r²SCAN run on GeSb2S4 (R-3m) finished: density of states within about 0.2 eV of the Fermi energy = 0.351 states/eV per atom
LDA run on HfNbC2 (#123) finished: density of states within about 0.2 eV of the Fermi energy = 0.294 states/eV per atom, Fermi velocity averaged over the Fermi surface = 7.139 10⁵ m/s
LDA run on TiNbRu2 (#123) finished: density of states within about 0.2 eV of the Fermi energy = 0.765 states/eV per atom, Fermi velocity averaged over the Fermi surface = 3.504 10⁵ m/s
r²SCAN run on B2 CoAl, 6 GPa finished: density of states within about 0.2 eV of the Fermi energy = 0.326 states/eV per atom, Fermi velocity averaged over the Fermi surface = 3.094 10⁵ m/s, melting temperature = 2632 K; vs observed: CoAl (Pm-3m) at ambient pressure: melting point 1628 °C (congruent)